Computed values

trigonal ScInCrWO8 (P3m1, #156) by r2SCANh (remark: doubtful: it includes the strain energy of another functional's geometry) => mixing energy relative to ScInW2O8 and ScInCr2O8 in the P-3m1 structure 6.520 meV per atom